First-principles data

According to LAK + defect scattering theory, a Si atom occupying a Ru lattice site in tetragonal Ru2Al3 intermetallic (I4/mmm) (remark: not checked against measurements) has a residual resistivity in the dilute limit (averaged over directions) of 57.9 μΩ cm per at.%.
According to HSE06 hybrid DFT, an O vacancy near the interface between amorphous Al2O3 and bixbyite In2O3(001), Al2O3 on top (7.2 Å into the bixbyite In2O3 from interface 2, total charge +1, reaction: H in the O vacancy → the vacancy + H on a nearby anion) (remark: one path at one site in one model; may include a change elsewhere in the stack; not checked against measurements) has a forward barrier of 1.51 eV, a reverse barrier of 0.76 eV and a reaction energy (final less initial state) of 0.75 eV.